Computed values

(Ga, Sb) co-doped rutile TiO₂ with 1 Ga and 1 Sb on Ti sites in 16 formula units, lowest-energy configuration found, zero stress, space group Fmm2 / r2SCAN+rVV10 (remark: not checked against measurements) / maximum O displacement from the ideal position 0.03 Å
perovskite-phase BaZrO₃ with 1 tungsten substituted for zirconium and 1 barium vacancy for every 8 formula units, minimum-energy configuration among those examined, no residual stress, sp. gr. R3m / r2SCAN+rVV10 (remark: not checked against measurements) / maximum O displacement from the ideal position 0.17 Å
Ruddlesden-Popper Sr₄Ti₃O₁₀ with Ti-site Sn substitution (x = 2/2 per formula unit), lowest arrangement found, stress-free, space group Cmce / r2SCAN+rVV10 (remark: not checked against measurements; the Ruddlesden-Popper cell can't hold tilts that may lower it; functionals give different space groups) / maximum O displacement from the ideal position 0.48 Å